Calculated properties

Crystal; Symmetry; Case; Functional; Result
NbRhNi2; Pmmn; -; mBEEF; N(E) within ~0.4 eV of EF 0.643 states/eV per atom
La2Pd4GaAs3; P-4m2; neutral B interstitial, 30-atom cell; MS-PBEl; N(E) within ~0.4 eV of EF 0.408 states/eV per atom
La3Sc2Ge3; P63/mcm, hexagonal; -; DFT (r2SCAN); N(E) within ~0.4 eV of EF 0.988 states/eV per atom
rocksalt HfC; Fm-3m, cubic; F_C, 1-in-16 replacement; optB88-vdW; N(E) within ~0.4 eV of EF 0.190 states/eV per atom
Cu2Ni4Pd; Cm, monoclinic; -; BEEF-vdW; "N(E) within ~0.4 eV of EF 1.296 states/eV per atom; electron spin polarization in an energy window around EF -51.21 %; largest single-site spin moment (m_max) 0.586 μB"
EuAgP; P63/mmc, hexagonal; -; DFT (r2SCAN); "N(E) within ~0.4 eV of EF 1.930 states/eV per atom; electron spin polarization in an energy window around EF 99.16 %; largest single-site spin moment (m_max) 6.912 μB"
Ti5IrGa2; I4/mmm, tetragonal; Al_Ga, 25% Al doping; r²SCAN+SOC; N(E) within ~0.4 eV of EF 0.768 states/eV per atom
1T-SiTe2; P-3m1; Cu substituting for Si, 1 in 9; DFT (r2SCAN); N(E) within ~0.4 eV of EF 0.385 states/eV per atom